Formula & Space group & Method & Remark & ΔE_f [eV per atom] \\
\hline
BaHfAs2 & P63/mmc & r²SCAN & - & -1.29 \\
Cd2Zn4S2TeSe3 & C2 & MACE-MPA-0+D3(BJ) (machine-learned potential) & - & -0.62 \\
Ge2 Mo1 Si2 V1 & #8 & MS-PBEl & doubtful: it includes the strain energy of another functional's geometry & -0.29 \\
P1 S3 Zn1 & #148 & MACE-MPA-0+D3(BJ) (machine-learned potential) & - & -0.52 \\